Calculated properties

We ran SOGGA on a (11-20)-oriented Mg2CdHgTe4 surface in P3m1 (11.4 Å thin film) and found that its ionization potential (IP) is 5.28 eV. We ran HISS on a (100)-oriented CdHg4SSe4 surface in I-4m2 (6.4 Å thin film) and found that its ionization potential (IP) is 6.12 eV. When the (11-20) surface of SrCuAs in P63/mmc (4.2 Å film) is calculated with r2SCAN+SOC, the ionization potential (IP) is 3.54 eV. When a (10-10)-oriented Pb6STe5 surface in P-3m1 (11.7 Å thin film) is calculated with HISS+SOC, the ionization potential (IP) is 4.98 eV. When a (11-20)-oriented ordered InP0.75As0.25 surface in P3m1 (4.2 Å thin film) is calculated with HSE06 hybrid DFT, the ionization potential (IP) is 5.96 eV. When a (100)-oriented K2PdS2 surface in Pbam (13.6 Å thin film) is calculated with EV93, the ionization potential (IP) is 3.25 eV. When a (100)-oriented film of BaGaAlTe4 (thickness ≈ 8 Å, indices referred to the ordered cell, S substituted for the outermost Te) is calculated with DFT (PBEsol), the ionization potential (IP) is 5.52 eV. When a (100)-oriented FrGaSSe surface in P-1 (5.5 Å thin film) is calculated with DFT (PBEsol), the ionization potential (IP) is 4.74 eV. When a (11-20)-oriented RaGaAs surface in P3m1 (8.7 Å thin film) is calculated with SG4, the ionization potential (IP) is 2.97 eV. When a (100)-oriented monoclinic lutetium sesquioxide surface (11.2 Å thin film) is calculated with r2SCAN+D3(BJ)-ATM, the ionization potential (IP) is 5.45 eV. When the (110) surface of Al2SiTe in I-42d (14.7 Å film) is calculated with HISS, the ionization potential (IP) is 5.57 eV. We ran SCAN+rVV10 on the (100) surface of CrAsTe in Pca21 (6.3 Å film) and found that its ionization potential (IP) is 5.30 eV. We ran r2SCAN meta-GGA on the (001) surface of Rb2VSe5 in C2 (9.8 Å film) (remark: not the ground state) and found that its ionization potential (IP) is 4.27 eV. We ran rVV10 on a 2D sheet of SnTeS4 in C2/m (1L) and found that its ionization potential (IP) is 6.23 eV. When the (110) surface plane of YbBr2 (ytterbium dibromide) in Pnnm (9.3 Å thin film) is calculated with r2SCAN+D4 (remark: 4f levels left out), the ionization potential (IP) is 7.61 eV. When a (11-20)-oriented Al5P3AsSb surface in R3m (6.0 Å thin film) is calculated with r2SCAN meta-GGA, the ionization potential (IP) is 5.33 eV.